DFT-HSE06 gives TiMnIrGe in F-43m a calculated energy band gap of 1.25 eV.